reactant complex of the gas-phase reaction Hf(N(CH3)2)3Cp + C6H5OH → Hf(OC6H5)(N(CH3)2)3 + CpH, singlet; second reactant: a molecular model of a phenolic hydroxyl; surface modeled: an oxidised carbon mask, or a resist
functional: ωB97M-V//ωB97X-D3(BJ)
remark: not checked against measurements
enthalpy relative to the separated reactants at 298 K: -45.4 kJ/mol

pre-reactive complex for gas-phase ligand exchange between InCl₃ and Zn(C₂H₅)₂ to form In(C₂H₅)Cl₂ and Zn(C₂H₅)Cl, calculated as a singlet
functional: r²SCAN-D4//ωB97X-D3(BJ)
remark: not checked against measurements
enthalpy relative to the separated reactants at 298 K: -39.7 kJ/mol

the reactant complex of the gas-phase ligand exchange MoO2I2 + Al(CH3)2Cl → MoO2ClI + Al(CH3)2I, singlet
functional: ωB97M-V//ωB97X-D3(BJ)
remark: not checked against measurements
enthalpy relative to the separated reactants at 298 K: -74.9 kJ/mol

product complex of the gas-phase reaction Hf(N(CH3)2)3Cp + Si(OH)(NH2)3 → Hf(OSi(NH2)3)(N(CH3)2)3 + CpH, singlet; second reactant: a molecular model of a silanol on nitride; surface modeled: silicon nitride
functional: r²SCAN-D4//ωB97X-D3(BJ)
remark: not checked against measurements
enthalpy relative to the separated reactants at 298 K: -44.0 kJ/mol